Simulation summary

At the PET-OMat-S (machine-learned potential) level, the BaCu2Si(100) surface (Pmmn) (film thickness 6.2 Å) shows a surface energy per unit area of 0.76 J/m^2.
According to SOGGA, the ScHf2N3(10-10) surface (P-3m1) (film thickness 11.0 Å) (remark: doubtful: it includes the strain energy of another functional's geometry) has a surface energy per unit area of 3.42 J/m^2.